When the gas-phase addition pathway from VOCl<sub>3</sub> + BCl<sub>3</sub> to V(BCl<sub>2</sub>O)Cl<sub>4</sub> is calculated with ωB97X-D3(BJ), the V Hirshfeld charge (first reactant) is 0.45 e, the d(B–Cl) of the reacting bond in the second reactant is 1.74 Å, the B–Cl Mayer bond order in the second reactant (reacting bond) is 1.33 and the Hirshfeld (stockholder) charge of boron in the second reactant is 0.16 e.
We ran ωB97X-D3(BJ) on the gas-phase addition pathway from VOCl<sub>3</sub> + Si<sub>2</sub>H<sub>6</sub> to V(SiH<sub>3</sub>O)(SiH<sub>3</sub>)Cl<sub>3</sub> and found that its V Hirshfeld charge (first reactant) is 0.45 e, its reactive silicon–silicon bond length in the second reactant is 2.33 Å, its Mayer bond order for the Si-Si bond of the second reactant that undergoes reaction is 0.95 and its q(Si) (Hirshfeld, reacting atom of reactant 2) is 0.2 e.